First-principles data

CoFeTaTi (space group F-43m) | LDA | magnetic moment 0.31 μB/atom
Rh5Ni (space group Cmmm), on the lattice of Rh5Pt | BEEF-vdW | magnetic moment 0.38 μB/atom
PdCo2CrN (space group P4/mmm), [001] axis strained uniaxially by +1.6% | r²SCAN | magnetic moment 1.31 μB/atom
Co3Ge2S2 (space group R-3m), applied [0001]–[1-100] shear of +4.5% | r²SCAN | magnetic moment 0.14 μB/atom
CoBaC2O6 (space group R-3m), ferromagnetic (0001) sheets with alternating magnetization | HSE06 | magnetic moment 0.00 μB/atom
HfTi2SrO6 (space group P-6m2), keeping the SrAl2HfO6 lattice | r²SCAN | magnetic moment 0.20 μB/atom
SnFe2 (space group P-3m1) | LDA+SOC | magnetic moment 1.51 μB/atom
Ba3HfTiMnO9 (space group P3m1) | DD-r2SCANH | magnetic moment 0.20 μB/atom
Co3Ba2Sb2O2 (space group I4/mmm) | PBEsol (remark: doubtful) | magnetic moment 0.20 μB/atom
PrSeCl (space group P4/nmm), keeping the PrTeCl lattice | PBEsol | magnetic moment 0.67 μB/atom
CuFeSi (space group Cmcm), at 4 GPa | HISS | magnetic moment 0.00 μB/atom
alpha-oxygen, at 3 GPa | mBJ | magnetic moment 1.00 μB/atom
CoK2F6 (space group Fm-3m) | PBEsol | magnetic moment 0.11 μB/atom
MoCoBa2O6 (space group Fm-3m) | PBEsol | magnetic moment 0.30 μB/atom
MnFe3PdCo5 (space group Pmm2) | PBEsol (remark: doubtful) | magnetic moment 1.25 μB/atom
Cu2Au9Mn (space group P4/mmm) | PBEsol | magnetic moment 0.37 μB/atom
MoFe3 (space group Pm-3n) | MS-B86bl (remark: doubtful) | magnetic moment 1.43 μB/atom
VNbSe4 (space group Pm) | HSE06+D3(BJ) | magnetic moment 0.33 μB/atom
GaNi6Mn (space group P4/mmm), [001] axis strained uniaxially by -2.4% | WC | magnetic moment 0.64 μB/atom
Hf2VSe6 (space group P-31m) | rVV10 | magnetic moment 0.13 μB/atom
RhIrSrO6 (space group P-31m) | HSE06 (remark: doubtful: the run may have ended in a false, metastable or unconverged electronic or spin state) | magnetic moment 0.11 μB/atom
AlAu5Mn (space group P4/mmm) | LDA (VWN) | magnetic moment 0.00 μB/atom
GaCrInF6 (space group C2) | HISS | magnetic moment 0.44 μB/atom
FeIrPtGa (space group F-43m), on the lattice of FeIrNiGa | r²SCAN | magnetic moment 0.89 μB/atom
OsCs3S4 (space group I4/mmm) | LDA | magnetic moment 0.00 μB/atom
vanadium monoselenide (VSe) (space group P63/mmc), biaxially strained by +1.2% in the (10-10) plane | LDA+SOC (remark: not the ground state) | magnetic moment 1.18 μB/atom
MnS6F2 (space group C2/m) | MS2 | magnetic moment 0.56 μB/atom
Co4IrZr (space group F-43m), [001] axis strained uniaxially by +1.5% | PBEsol | magnetic moment 1.00 μB/atom
VHf2Se4Te2 (space group P3m1), keeping the Mo2VSe4Te2 lattice | HSE06+D3(BJ) | magnetic moment 0.13 μB/atom
NiPd6Fe (space group P4/mmm) | optB86b-vdW | magnetic moment 0.70 μB/atom
ordered Mg0.5Cd0.5CoNiIn (space group P-4m2), at 8 GPa | r²SCAN | magnetic moment 0.33 μB/atom
RhSrO3 (space group Imma) | BLYP | magnetic moment 0.19 μB/atom